Computed values

Within PBEsol, CaKSb (P4/nmm, #129) is found to have an average volume per atom of 37.5 Å3/atom.
When unstrained Nb2O5 (B, C2/c) is measured, the refractive index is 2.64 (at 632.8 nm). R-Nb₂O₅ (-1% uniaxial strain along [010]) was studied in PBEsol, where its min. optical phonon freq. at Γ (imag. as negative) equals 117.6 cm-1, its one-third of the trace of the high-frequency dielectric tensor equals 5.230 and its direction-averaged n(0) equals 2.287.
AsBr₃Cd₃ (Pm, #6) was studied in r²SCAN+D3(BJ), where its calculated energy gap equals 1.16 eV.
Within HSE06, Ag₂Br₆PTl (R3̄, #148) is found to have a calculated energy gap of 2.60 eV.